First-principles data

r²SCAN run on Zr3Hg2CN (space group R3m), (0001) surface (remark: on the first side of (0001), next to Zr) finished: E_TS(H2 dissociation, r²SCAN) = 0.51 eV, r²SCAN co-adsorption energy of adjacent H2 fragments = -0.43 eV
a hydrogen-like model (on r²SCAN's band mass) run on Ga6O12SZn4 (space group I-43m, cubic), Al replacing Zn (remark: a hydrogen-like estimate) finished: E_C − E_D for Al (HSE06) = 0.07 eV, HSE06 energy separation between the deepest defect level and the nearest band edge = 0.07 eV
r²SCAN run on ordered Na3Sb0.5P0.5 (space group I41/amd, tetragonal), (101) surface finished: surface formation energy = 0.39 J/m2
r²SCAN run on ZrVGe (space group I4/mmm) finished: G = 85 GPa, E-modulus = 210 GPa
r²SCAN run on Be4PoTe4Zn (space group R3m, rhombohedral) finished: G = 36 GPa, E-modulus = 89 GPa
r²SCAN run on As2V (space group I4/mcm, tetragonal), non-spin-polarized finished: density = 7.12 g/cc, cohesion energy = 3.76 eV/atom, Fermi-level density of states = 0.692 per eV per atom
revTPSS run on C38-type AlGeMn finished: magnetization M = 0.67 μB per atom [expt.: saturation moment per atom 0.567 μB (Cu2Sb type, spontaneous moment)]
r²SCAN+rVV10 run on ordered Ga0.5Al0.5Sb0.5As0.5 (space group I212121, orthorhombic) finished: density = 4.77 g/cc, formation energy with respect to competing phases = 56 meV per atom, cohesion energy = 3.51 eV/atom